First-principles data

formula; space group; case; method; result
Au3Ga2B; Pmm2, orthorhombic; -; r2SCAN meta-GGA; "N(E) within ~0.2 eV of EF 0.281 states/eV per atom; unscreened plasma energy averaged over polarisation directions 6.045 eV; directionally averaged resistivity–mean free path product 13.17 10⁻¹⁶ Ω m²"
Sn2ClF5; I4mm; on the lattice of Pb2ClF5; DFT-LDA; calculated band gap Eg 2.61 eV